First-principles data

Formula & Space group & Case & Functional & Remark & Substitution energy [eV] \\
\hline
ScIn2N3 & P-3m1 & magnesium atom occupying a scandium lattice site, 1 in 4 & HSE & doubtful: it includes the strain energy of another functional's geometry & 4.06 \\
jimboite (Mn3B2O6) & - & sulfur atom occupying an oxygen lattice site (site 1 of 2), 1 in 24 & r²SCAN & not the ground state & 3.88 \\
V3Sn & P4/mmm & indium atom occupying a tin lattice site, 1 in 8 & PET-MAD-S 1.6 (machine-learned potential) & - & 0.39 \\
Y5ZrN6 & C2/m & C substituting for N (site 1 of 2), 1 in 18 & LDA & doubtful: it includes the strain energy of another functional's geometry & 3.78 \\
Bi3Sb3S2Te7 & P1 & selenium atom occupying a tellurium lattice site (site 1 of 7), 1 in 14 & mBEEF & doubtful: it includes the strain energy of another functional's geometry & -0.18 \\
Ta2VO6 & P42/mnm & zirconium atom occupying a tantalum lattice site, 1 in 8 & HSE & not the ground state; doubtful: it includes the strain energy of another functional's geometry & -1.36 \\
LiInSi2O6 & C2/c & tin atom occupying an indium lattice site, 1 in 4 & r2SCAN+rVV10 & - & 2.14 \\
TaSi2 & P3212 & Ru substituting for Si, 1 in 18 & HSE & - & 1.68 \\
chalcopyrite silver gallium disulfide & I-42d & scandium atom occupying a silver lattice site, 1 in 16 & PET-OMat-S (machine-learned potential) & - & -1.87 \\
Ti4Co7Ge6 & Im-3m & gallium atom occupying a titanium lattice site, 1 in 8 & r²SCAN & - & 2.09 \\
rock-salt TiC & Fm-3m & Rh substituting for Ti, 1 in 16 & SevenNet-l3i5 (machine-learned potential) & - & 3.81 \\
CaNi2P2O8 & R-3 & Na substituting for Ca, 1 in 4 & r²SCAN & - & 4.74 \\